Simulation summary

According to PET-OMAD-S (machine-learned potential), In3GaAlAs5 (Imm2) has a bulk elastic modulus of 58 GPa. According to DFT (PBEsol), Sc<sub>2</sub>MoGa<sub>5</sub> (I4mm, #107) has a bulk elastic modulus of 113 GPa.